DFT results

According to DFT-HSE06, rhombohedral BeSiF₆ (R-3) has a calculated energy gap of 11.11 eV.
At the DFT-r2SCAN level, orthorhombic GeB₃ (Imma) shows a V/N of 10.6 A^3/atom.
At the DFT-PBEsol level, the tetragonal Ni₂TaB₂ (112) surface (I4/mmm) (ISPIN = 1) shows a work function Φ of 4.93 eV.
According to r2SCAN+rVV10, tetragonal Be₂ZnHgTe₄ (I-4) has a V/N of 26.5 A^3/atom.
According to DFT-HSE06, monoclinic HfAu₂MgS₄ (P2/m) has a net magnetic moment μ of 0.00 μB/atom.
At the r2SCAN+U level, tetragonal Mn₄Sr₇O₁₅ (I4/mmm) shows a V/N of 12.5 A^3/atom.
At the DFT-r2SCAN level, the (010) surface of BaLa4Si3O13 (P21/m) shows a surface energy σ of 0.89 J/m2.
At the r2SCAN, at 300 K with vibrations level, tetragonal Os₄Ni₂Sc₃ (I4₁/amd) shows an equilibrium volume at 300 K (r2SCAN + phonons) of 15.72 A^3/atom.
At the DFT-r2SCAN level, orthorhombic AlCo₆Fe₅ (Immm) shows a V/N of 11.4 A^3/atom.
According to DFT-PBEsol, orthorhombic Re₂TaB (Cmcm) has a calculated energy gap of 0.00 eV.
According to Meep, on r2SCAN with the gap of HSE06, tetragonal Ga₂Mg₂SrN₄ (P4/m) has an ER of the wire-grid polarizer (WGP) at 193 nm of 41.2 dB and a wire-grid polarizer transmittance at 193 nm of 27 %.
According to Meep, on r2SCAN with the gap of G0W0@r2SCAN, cubic perovskite TaKO₃ (gap: G0W0, wavelength: 193, period: 100, width: 30, height: 150) has an ER of the wire-grid polarizer (WGP) at 193 nm of 35.7 dB and a wire-grid polarizer transmittance at 193 nm of 27 %.
At the G0W0@r2SCAN level, rhombohedral Al₄C₃ shows a calculated min. direct gap (G0W0, incl. SOC) of 3.12 eV and a calculated energy difference between the lowest direct and fundamental quasiparticle gaps (G₀W₀ including spin–orbit coupling) of 0.72 eV.
At the DFT-HSE06 level, orthorhombic GaInAsP (I2₁2₁2₁) shows a net magnetic moment μ of 0.00 μB/atom.
According to r2SCAN+rVV10, zinc-blende ZnTe has a κL along the highest-κ direction at 300 K (r2SCAN, BTE) of 20.38 W/m·K.
At the Meep, on r2SCAN with the gap of HSE06 level, cubic GaScLi₆N₄ (I2₁3) shows an ER of the wire-grid polarizer (WGP) at 193 nm of 33.7 dB and a wire-grid polarizer transmittance at 193 nm of 24 %.